At the r²SCAN+rVV10 level, C7H6ClNO5 (P-1, No. 2) shows a mean Bader effective charge Q_B of C of 0.31 e, a mean Bader effective charge Q_B of H of 0.39 e, a mean Bader effective charge Q_B of O of -0.94 e, a mean Bader effective charge Q_B of N of 0.38 e and a mean Bader effective charge Q_B of Cl of -0.19 e. At the r2SCAN meta-GGA level, Ba2SbO2Se2 (I4/mmm) (remark: metallic, and in good metals electrons carry most of the heat) shows a K/μ of 1.86, a longitudinal sound velocity v_L of 4.01 km s⁻¹, a S-wave velocity V_S of 2.25 km s⁻¹, a Debye-averaged speed of sound of 2.50 km s⁻¹, a Debye temperature T_D of 261 K and a lower limit of lattice thermal conductivity of 0.58 W m⁻¹ K⁻¹. According to r²SCAN+rVV10, Cs6Po2O (P-3m1, No. 164) has a principal component of the electric field gradient at the cesium site of -11.9 ×10²¹ V/m², an EFG asymmetry parameter η at the Cs site of 0.91, a Cs quadrupolar coupling magnitude of 0.984 MHz, a highest zero-field quadrupole resonance frequency of the Cs nuclei of 0.192 MHz, a principal component of the electric field gradient at the polonium site of -2.06 ×10²¹ V/m² and an EFG asymmetry parameter η at the Po site of 0.00. At the r2SCAN meta-GGA level, NaSrMnH6 (sodium strontium manganese hydride) (F-43m, No. 216) shows a principal component of the electric field gradient at the sodium site of -0.175 ×10²¹ V/m², an EFG asymmetry parameter η at the Na site of 0.00, a Na quadrupolar coupling magnitude of 0.439 MHz, a highest zero-field quadrupole resonance frequency of the Na nuclei of 0.220 MHz, a principal component of the electric field gradient at the strontium site of -1.30 ×10²¹ V/m² and an EFG asymmetry parameter η at the Sr site of 0.00.